Calculations on a germanium-for-silicon substitution (Ge_Si) in Cu2LaSi2 (I4/mmm, no. 139) (1 in 10) with r2SCAN yield a substitution energy of 0.01 eV.
Calculations on an oxygen-for-nitrogen substitution (O_N) (next to 3 Sn and 1 Zr) in N8Sn3Zr3 (R-3m, no. 166) (1 in 16) with PBE yield a substitution energy of -2.02 eV.
With PBEsol, we obtain for Y substituting for Mg (site 1 of 2) in MgZnO2 (Cm) (1 in 9) a substitution energy of -0.58 eV.
Calculations on Na substituting for K in K2TaNbO6 (Fm-3m) (1 in 6) with MACE-MPA-0 (machine-learned potential) yield a substitution energy of 0.16 eV.